Computed values

Compound & Space group & Case & observed & Functional & Remark & Result \\
\hline
Li2Mg3As2S & P4/mmm & neutral v(As), 32-atom cell, μ_i = μ_i(pure element) & - & PBE & doubtful & defect formation enthalpy ΔH_f 1.9 eV \\
ordered Hf0.5Ti0.5O2(010) & P21212 & thickness t = 7.6 Å & Hf0.5Ti0.5O2 (orthorhombic, Pbcn): optical gap = 3.42 eV (nanostructure, nanocrystalline sputtered film, allowed indirect transition, optical transmission) & HSEsol & - & calculated band gap 4.2 eV \\
tetradymite-type Sb2SeTe2 & - & atomically thin sheet, 3 monolayers & - & LDA & - & electron affinity χ 4.7 eV \\
PbSnPCl & R3m & S(P), substitution level 1/7 & - & PBE & - & N(E) within ~0.4 eV of E_F 0.143 states/eV per atom \\